DFT results

Cu3Zn2Ca (Cmmm, #65), uniaxially strained by -3% along [100] by SevenNet-0 (machine-learned potential) -> energy relative to the unstrained cell 2.472 meV/atom, uniaxial stress, positive in tension -1.748 GPa
AlGa5As6 (R3, #146), under biaxial strain of +1.2% in the (0001) plane by DFT (PBEsol) -> energy relative to the unstrained cell 3.283 meV/atom, mean in-plane stress, positive in tension 1.889 GPa
Ga4Te2SeS (P3m1), -1.2% biaxial strain in the (0001) plane by PET-MAD-S 1.6+D3(BJ) (machine-learned potential) -> energy relative to the unstrained cell 2.683 meV/atom, mean in-plane stress, positive in tension -1.340 GPa
AgLi4Cl5 (R-3m, #166), uniaxially strained by -1% along [11-20] by PET-OMAD-S (machine-learned potential) -> energy relative to the unstrained cell 0.257 meV/atom, uniaxial stress, positive in tension -0.479 GPa
HfZr2S6 (P-3m1), -4.5% biaxial strain in the (0001) plane by revTPSS -> energy relative to the unstrained cell 37.23 meV/atom, mean in-plane stress, positive in tension -2.773 GPa
ordered Ta0.2Nb0.8C (C2/m, #12), +3% [010] uniaxial strain, lateral dimensions fixed by PET-OMAD-S (machine-learned potential) -> energy relative to the unstrained cell 13.03 meV/atom, uniaxial stress, positive in tension 12.53 GPa
ferroelectric sodium nitrite, +1.6% [010] uniaxial strain, lateral dimensions fixed by DFT (PBEsol) -> energy relative to the unstrained cell 0.431 meV/atom, uniaxial stress, positive in tension 0.984 GPa
ZrMg2O4 (Imma, #74), +3% [010] uniaxial strain, lateral dimensions fixed by rigid-ion Morse (force field) -> energy relative to the unstrained cell 9.839 meV/atom, uniaxial stress, positive in tension 8.586 GPa